First-principles data

compound, space group, system, functional, remark, result
K3Ag3As2, R-3m, -, r²SCAN and r²SCAN+rVV10, -, frequency of the highest polar LO mode 252 cm⁻¹
MgWO4, P2/c, at 300 K, r²SCAN, -, median mean free path Λ of thermal energy carriers 30 nm; median v_g (heat carriers) 2.6 km/s; median relaxation time of heat-carrying phonons 10 ps
Al5AuTe8, #111, -, r²SCAN+rVV10, -, per-axis rms displacement of Au atoms from equilibrium at 0 K 0.049 Å; per-axis rms displacement of Al atoms from equilibrium at 0 K 0.055 Å; per-axis rms displacement of Te atoms from equilibrium at 0 K 0.041 Å
IrKLi6O6, #166, -, r²SCAN, without LO-TO splitting, highest optical phonon frequency at Γ 672 cm⁻¹